Calculated properties

Q: What does r2SCAN give for Sc2SbN (P4/nmm, #129)?
A: The bulk resistivity times mean free path along the axis where the product is largest is 105 ×10⁻¹⁶ Ω m².

Task: estimate the r2SCAN result for Cs3MgH5 (I4/mcm, #140).
Answer: bulk modulus B 12 GPa